Compound, Space group, System, Theory, Remark, Result
alpha-alumina, "R-3c, no. 167", "complex formed by an interstitial hydrogen atom and a zirconium-on-aluminum substitution, charge -1, spin 1/2, about C1 symmetry", DD-PBE0 on HSE06 geometries, -, total spin-up minus spin-down population of the Al atoms 0.04 electrons; total spin-up minus spin-down population of the H atoms 0.05 electrons; total spin-up minus spin-down population of the O atoms 0.25 electrons; total spin-up minus spin-down population of the Zr atoms 0.66 electrons
aluminum nitride, -, "complex formed by a hafnium-on-aluminum substitution and a hafnium-on-aluminum substitution, charge 0, spin 1, about Cs symmetry", DD-PBE0 on HSE06 geometries, the ground state is unsure, total spin-up minus spin-down population of the Al atoms 0.35 electrons; total spin-up minus spin-down population of the Hf atoms 1.10 electrons; total spin-up minus spin-down population of the N atoms 0.55 electrons